Simulation summary

Compound & Symmetry & System & Method & Remark & Result \\
\hline
GaAlS2Se & Cm & +2.4% [010] uniaxial strain, lateral dimensions fixed & evGW@r2SCAN & - & theoretical lowest direct bandgap 3.926 eV \\
Cu2SnTe3 & Imm2 & +2% (010) biaxial strain & r²SCAN & - & lowest zone-center optical phonon frequency (negative if imaginary) 48.79 1/cm \\
PdTe2 & Pnnm & - & GGA-PBEsol & without LO-TO splitting & ω_max(Γ) 161 1/cm \\
Na2YAgBr6 & R3 & - & GGA-PBEsol & - & average ε∞ 3.327; direction-averaged n(0) 1.824; Δn (ne − no) -0.140 \\
GaBP2 & R3m & - & GGA-PBEsol & without LO-TO splitting & ω_max(Γ) 722 1/cm \\
Nb2WB6 & R-3m & - & PET-OMat-S (machine-learned potential) & - & GH 184.0 GPa; Hill-averaged Young's modulus 452.1 GPa; C11 570.8 GPa; C12 132.1 GPa; C13 176.6 GPa; C33 404.2 GPa \\
La2PtMgN & P4/mmm & - & PET-OMat-S (machine-learned potential) & - & K0 81 GPa \\
MgMoS4 & P2/c & - & TM & - & atomic volume 20.0 Å^3/atom \\
B4PAsSb2 & Pmm2 & - & PET-OMat-S (machine-learned potential) & - & atomic volume 15.5 Å^3/atom \\
ZrCdNAs & R-3m & - & r²SCAN & - & atomic volume 17.8 Å^3/atom \\
TlTeS & P1 & +1.5% (001) biaxial strain & r²SCAN & doubtful & average ε∞ 9.863; direction-averaged n(0) 3.140 \\
SrCuYSe3 & P21/m & - & GGA-PBEsol & - & atomic volume 24.4 Å^3/atom \\
Al2NP & Pmc2_1 & under 12 GPa & r2SCAN+D3(BJ) & - & atomic volume 13.5 Å^3/atom \\
ordered Sn0.5Ge2.5C & R3m & +1.5% (0001) biaxial strain & GFN1-xTB (tight binding) & - & density of states N(E) averaged over approximately EF ± 0.2 eV 0.159 states/eV per atom; strain energy 3.622 meV atom⁻¹; ⟨σ∥⟩ (tension positive) 1.721 GPa \\
NiAgAl & Cmcm & - & optB88-vdW & doubtful: it relaxed to a cell whose proportions differ from the given one's by over 8% & atomic volume 14.7 Å^3/atom \\
CdAuSn & F-43m & - & r²SCAN & - & lowest zone-center optical phonon frequency (negative if imaginary) 108.6 1/cm; electron-phonon coupling constant λ 0.385; mean free path of electrons at 300 K 15.29 nm \\
alpha-ThSi2-type LaSi2 & I41/amd & - & GGA-PBEsol & - & density of states N(E) averaged over approximately EF ± 0.2 eV 0.545 states/eV per atom; orientationally averaged unscreened plasma frequency 5.291 eV; in-plane Drude plasma frequency 5.275 eV; intraband plasma frequency ωp (E ∥ c) 5.324 eV; directionally averaged resistivity–mean free path product 12.09 10⁻¹⁶ Ω m²; ρ0λ within the basal plane 12.34 10⁻¹⁶ Ω m² \\
BaSb2Al2O7 & R32 & +1.2% axial strain in the [11-20] direction & r²SCAN & - & strain energy 0.736 meV atom⁻¹; uniaxial stress σ (positive in tension) 1.157 GPa \\
ZnIn2SiO6 & R3 & - & rMS-RPBEl & - & average electron effective mass 0.22 mₑ \\
BaMg2S3 & Immm & - & PET-OMat-S (machine-learned potential) & - & heat of formation -1.63 eV per atom \\
CdHg5Te6 & P3m1 & -1.6% uniaxial strain along [0001] & r²SCAN & - & lowest zone-center optical phonon frequency (negative if imaginary) 14.40 1/cm \\
ordered TaW0.5Mo0.5 & P4mm & - & HSE06 & - & heat of formation -0.12 eV per atom \\
ZnTiN2 & I-42d & - & HLE17 & - & harmonic average of the effective mass of holes over crystal directions 1.105 mₑ \\
Pb2SnCdSe4 & Pm & - & GGA-PBEsol & - & atomic volume 30.3 Å^3/atom \\